DFT results

formula  symmetry  case  theory  remark  defect formation energy [eV]
Ba2MgOSr  P4/mmm  neutral Mg vacancy, 30-atom cell, from the pure elements  HSE  doubtful: it includes the strain energy of another functional's geometry  0.82
Sr2Rh4NiSb3  P-4m2  neutral Sb vacancy (4-fold site), 30-atom cell, from the pure elements  HSE  doubtful: it includes the strain energy of another functional's geometry  2.77